With r2SCAN, we obtain for Zr<sub>2</sub>TiAgN (P4/mmm, No. 123) a states at the Fermi level per eV per atom of its element (Zr 4d) of 0.60, a states at the Fermi level per eV per atom of its element (Ti 3d) of 0.64, a states at the Fermi level per eV per atom of its element (Ag 4d) of 0.086 and a states at the Fermi level per eV per atom of its element (N 2p) of 0.035.

Calculations on WAl<sub>5</sub> (P6<sub>3</sub>22, No. 182) with r2SCAN yield a states at the Fermi level per eV per atom of its element (W 5d) of 0.38 and a states at the Fermi level per eV per atom of its element (Al 3p) of 0.077.

With r2SCAN, we obtain for YScGa (Pnma, No. 62) a states at the Fermi level per eV per atom of its element (Y 4d) of 0.63, a states at the Fermi level per eV per atom of its element (Sc 3d) of 0.65, a states at the Fermi level per eV per atom of its element (Ga 4s) of 0.008 and a states at the Fermi level per eV per atom of its element (Ga 4p) of 0.32.

Calculations on Ta<sub>2</sub>Fe<sub>3</sub>Ge (P6<sub>3</sub>/mmc, No. 194) with r2SCAN yield a states at the Fermi level per eV per atom of its element (Ta 5d) of 1.18, a states at the Fermi level per eV per atom of its element (Fe 3d) of 0.82, a states at the Fermi level per eV per atom of its element (Ge 4s) of 0.013 and a states at the Fermi level per eV per atom of its element (Ge 4p) of 0.14.

With r2SCAN, we obtain for HfTi<sub>4</sub>Nb<sub>2</sub> (R-3m, No. 166) a states at the Fermi level per eV per atom of its element (Hf 5d) of 0.93, a states at the Fermi level per eV per atom of its element (Ti 3d) of 1.01 and a states at the Fermi level per eV per atom of its element (Nb 4d) of 0.87.

Calculations on In<sub>4</sub>GeSb<sub>2</sub>Po (I-42m, No. 121) with r²SCAN+rVV10 yield a states at the Fermi level per eV per atom of its element (In 5s) of 0.00, a states at the Fermi level per eV per atom of its element (In 5p) of 0.001, a states at the Fermi level per eV per atom of its element (Ge 4s) of 0.00, a states at the Fermi level per eV per atom of its element (Ge 4p) of 0.003, a states at the Fermi level per eV per atom of its element (Sb 5s) of 0.00 and a states at the Fermi level per eV per atom of its element (Sb 5p) of 0.003.

With r2SCAN, we obtain for LaPd8Pt4 (I4/mmm) a states at the Fermi level per eV per atom of its element (La 5d) of 0.22, a states at the Fermi level per eV per atom of its element (La 4f) of 0.020, a states at the Fermi level per eV per atom of its element (Pd 4d) of 0.93 and a states at the Fermi level per eV per atom of its element (Pt 5d) of 1.15.

With r2SCAN, we obtain for Np<sub>2</sub>AsH<sub>2</sub>Se (P-3m1, No. 164) a states at the Fermi level per eV per atom of its element (Np 6d) of 0.16, a states at the Fermi level per eV per atom of its element (Np 5f) of 1.37, a states at the Fermi level per eV per atom of its element (As 4s) of 0.008, a states at the Fermi level per eV per atom of its element (As 4p) of 0.30, a states at the Fermi level per eV per atom of its element (H 1s) of 0.015 and a states at the Fermi level per eV per atom of its element (Se 4p) of 0.26.

Calculations on MgAuZn (P6<sub>3</sub>/mmc, No. 194) with r2SCAN yield a states at the Fermi level per eV per atom of its element (Au 5d) of 0.043 and a states at the Fermi level per eV per atom of its element (Zn 3d) of 0.005.

Calculations on LaRhGa<sub>4</sub> (Pmma, No. 51) with r2SCAN yield a states at the Fermi level per eV per atom of its element (La 5d) of 0.38, a states at the Fermi level per eV per atom of its element (La 4f) of 0.085, a states at the Fermi level per eV per atom of its element (Rh 4d) of 0.23, a states at the Fermi level per eV per atom of its element (Ga 4s) of 0.075 and a states at the Fermi level per eV per atom of its element (Ga 4p) of 0.13.

With r2SCAN, we obtain for Ni2PtCu (I-4m2) a states at the Fermi level per eV per atom of its element (Ni 3d) of 0.99, a states at the Fermi level per eV per atom of its element (Pt 5d) of 0.50 and a states at the Fermi level per eV per atom of its element (Cu 3d) of 0.26.

Calculations on Ti5Mn4In (P4/mmm) with r2SCAN yield a states at the Fermi level per eV per atom of its element (Ti 3d) of 0.52, a states at the Fermi level per eV per atom of its element (Mn 3d) of 0.61, a states at the Fermi level per eV per atom of its element (In 5s) of 0.014 and a states at the Fermi level per eV per atom of its element (In 5p) of 0.19.

Calculations on antiperovskite Ho<sub>3</sub>InN with r2SCAN yield a states at the Fermi level per eV per atom of its element (Ho 5d) of 0.57, a states at the Fermi level per eV per atom of its element (In 5s) of 0.001, a states at the Fermi level per eV per atom of its element (In 5p) of 0.011 and a states at the Fermi level per eV per atom of its element (N 2p) of 0.032.

With r2SCAN, we obtain for B20 rhenium monosilicide a states at the Fermi level per eV per atom of its element (Re 5d) of 1.05 and a states at the Fermi level per eV per atom of its element (Si 3p) of 0.10.

Calculations on Mn2Cu4InSn (R-3m) with r2SCAN yield a states at the Fermi level per eV per atom of its element (Mn 3d) of 0.33, a states at the Fermi level per eV per atom of its element (Cu 3d) of 0.058, a states at the Fermi level per eV per atom of its element (In 5s) of 0.044, a states at the Fermi level per eV per atom of its element (In 5p) of 0.30, a states at the Fermi level per eV per atom of its element (Sn 5s) of 0.041 and a states at the Fermi level per eV per atom of its element (Sn 5p) of 0.25.

With r2SCAN, we obtain for ZrFe (Pm-3m, No. 221) a states at the Fermi level per eV per atom of its element (Zr 4d) of 0.31 and a states at the Fermi level per eV per atom of its element (Fe 3d) of 0.44.

With r2SCAN, we obtain for LaYGaAl (Amm2, No. 38) a states at the Fermi level per eV per atom of its element (La 5d) of 0.73, a states at the Fermi level per eV per atom of its element (La 4f) of 0.052, a states at the Fermi level per eV per atom of its element (Y 4d) of 0.83, a states at the Fermi level per eV per atom of its element (Ga 4s) of 0.009, a states at the Fermi level per eV per atom of its element (Ga 4p) of 0.41 and a states at the Fermi level per eV per atom of its element (Al 3p) of 0.34.

With r2SCAN, we obtain for Pt<sub>5</sub>Ag<sub>3</sub> (Amm2, No. 38) a states at the Fermi level per eV per atom of its element (Pt 5d) of 1.16 and a states at the Fermi level per eV per atom of its element (Ag 4d) of 0.082.

Calculations on Sc<sub>6</sub>ZrIn<sub>3</sub> (P2<sub>1</sub>/m, No. 11) with r2SCAN yield a states at the Fermi level per eV per atom of its element (Sc 3d) of 0.96, a states at the Fermi level per eV per atom of its element (Zr 4d) of 0.90, a states at the Fermi level per eV per atom of its element (In 5s) of 0.018 and a states at the Fermi level per eV per atom of its element (In 5p) of 0.27.

Calculations on DyMn<sub>2</sub> (Cmcm, No. 63) with r2SCAN yield a states at the Fermi level per eV per atom of its element (Dy 5d) of 0.84 and a states at the Fermi level per eV per atom of its element (Mn 3d) of 0.50.

With r2SCAN, we obtain for V<sub>2</sub>Fe<sub>3</sub>Pt<sub>4</sub> (C2/m, No. 12) a states at the Fermi level per eV per atom of its element (V 3d) of 0.78, a states at the Fermi level per eV per atom of its element (Fe 3d) of 0.42 and a states at the Fermi level per eV per atom of its element (Pt 5d) of 0.22.

With r2SCAN, we obtain for Ca2PdInO6 (P21/c) a states at the Fermi level per eV per atom of its element (Ca 3d) of 0.052, a states at the Fermi level per eV per atom of its element (Pd 4d) of 1.09, a states at the Fermi level per eV per atom of its element (In 5s) of 0.008, a states at the Fermi level per eV per atom of its element (In 5p) of 0.016 and a states at the Fermi level per eV per atom of its element (O 2p) of 0.56.

Calculations on SrAgInSn<sub>2</sub> (I-4m2, No. 119) with r2SCAN yield a states at the Fermi level per eV per atom of its element (Sr 4d) of 0.20, a states at the Fermi level per eV per atom of its element (Ag 4d) of 0.046, a states at the Fermi level per eV per atom of its element (In 5s) of 0.12, a states at the Fermi level per eV per atom of its element (In 5p) of 0.17, a states at the Fermi level per eV per atom of its element (Sn 5s) of 0.076 and a states at the Fermi level per eV per atom of its element (Sn 5p) of 0.25.

Calculations on Ba<sub>4</sub>LuPt<sub>3</sub>O<sub>12</sub> (C2/m, No. 12) with r2SCAN yield a states at the Fermi level per eV per atom of its element (Ba 5d) of 0.058, a states at the Fermi level per eV per atom of its element (Lu 5d) of 0.017, a states at the Fermi level per eV per atom of its element (Lu 4f) of 0.070, a states at the Fermi level per eV per atom of its element (Pt 5d) of 0.99 and a states at the Fermi level per eV per atom of its element (O 2p) of 0.38.